TM gives a neutral Ta vacancy in Ta2MoCo9 [P-3m1] (36-atom cell, from the pure elements) (remark: doubtful: it includes the strain energy of another functional's geometry) a defect formation energy of 4.58 eV.
r2SCAN+D3(BJ)-ATM gives the neutral In vacancy (site 1 of 2) in Al3 Ga2 In2 Sb7 [P1, No. 1] (28-atom cell, from the pure elements) (remark: doubtful: it includes the strain energy of another functional's geometry) a defect formation energy of 2.97 eV.
r2SCAN+SOC predicts that the neutral B interstitial in Mo2 Ru5 W1 [Fmm2, No. 42] (32-atom cell, from the pure elements) (remark: doubtful: it includes the strain energy of another functional's geometry) has a defect formation energy of 0.10 eV.
DFT-LDA gives a neutral Te vacancy (site 1 of 2) in a sheet of CuAlTe2 (36-atom cell, from the pure elements) (remark: doubtful: it includes the strain energy of another functional's geometry) a defect formation energy of 1.62 eV.
PET-OMat-S+D3(BJ) (machine-learned potential) gives the neutral Se vacancy in S1 Se1 W1 [Pmma, No. 51] (24-atom cell, from the pure elements) a defect formation energy of 3.24 eV.
r2SCAN+D4 predicts that the neutral Ba vacancy in Ba1 Cs2 S4 Th1 [P2/m, No. 10] (32-atom cell, from the pure elements) has a defect formation energy of 8.10 eV.
vdW-DF3-opt1 gives the neutral S vacancy (site 2 of 2) in As2 Bi1 S3 Y6 [P-1, No. 2] (36-atom cell, from the pure elements) (remark: doubtful: it includes the strain energy of another functional's geometry) a defect formation energy of 4.77 eV.
DFT (PBEsol) gives the neutral Ni vacancy (site 1 of 3) in Ni7 Sn1 [P-6m2, No. 187] (24-atom cell, Ni-rich) a defect formation energy of 1.84 eV.
hybrid DFT (HSE06) gives the neutral Si self-interstitial in Ge9 Si5 [Cm, No. 8] (42-atom cell, Si-rich) (remark: doubtful: it includes the strain energy of another functional's geometry) a defect formation energy of 4.76 eV.
optB88-vdW gives a neutral W vacancy in K3WS4 [I-43m] (32-atom cell, from the pure elements) (remark: doubtful: it includes the strain energy of another functional's geometry) a defect formation energy of 4.08 eV.
DFT (PBEsol) predicts that the neutral Pt vacancy in Pt1 Rh2 [P-3m1, No. 164] (27-atom cell, Pt-rich) has a defect formation energy of 1.48 eV.
SG4 gives a neutral N interstitial in TiPd8 [I4/mmm] (27-atom cell, Pd-rich) (remark: doubtful: it includes the strain energy of another functional's geometry) a defect formation energy of 0.50 eV.